Computed values

methylated amorphous SiO2 (a model of SiOCH), with 2.8 Si-CH3 and 1.4 OH per nm², inhibitor layer of methoxytrimethylsilane (bound by SiMe3(OMe) + H* → SiC3H9* + CH4O), 1.45 nm² cell by rev-vdW-DF2//r2SCAN+rVV10 (remark: r2SCAN+rVV10 missed its lab check on layers' densities and losses; another form might fill its gaps; one patch of a glass that a learned potential made; the slab may have a lower form; this layer may not form) → saturation coverage, until sites run out or further molecules gain over 0.5 eV less than the first 0.7 molecules per nm²
a-HfO₂ (F coverage: 6.7 nm⁻²), inhibitor layer of aniline (bound by aniline → aniline*), supercell area of 1.19 nm² by HSE06-D3(BJ)//r2SCAN+rVV10 (remark: r2SCAN+rVV10 missed its lab check on layers' densities and losses; one patch of a glass that a learned potential made; the slab has a lower form) → saturation coverage, until sites run out or further molecules gain over 0.5 eV less than the first 3.3 molecules per nm²
a-Al₂O₃ slab with 7.2 surface OH per nm², inhibitor layer of CF3C2H4SH (bound by CF3C2H4SH + OH* → C3H4SF3* + H2O), supercell area of 1.11 nm² by r2SCAN+rVV10 (remark: this method missed its lab check on layers' densities and losses; one patch of a glass that a learned potential made; the full layer is unfavourable at 200 °C and 100 Pa; the slab has a lower form) → saturation coverage, until sites run out or further molecules gain over 0.5 eV less than the first 2.7 molecules per nm²
bare Ru(0001) surface, inhibitor layer of 3-hexyne (bound by hexyne → C6H9* + ½ H2), supercell area of 1.57 nm² by RPBE//r2SCAN+rVV10 (remark: r2SCAN+rVV10 missed its lab check on layers' densities and losses) → saturation coverage, until sites run out or further molecules gain over 2.0 eV less than the first 2.5 molecules per nm²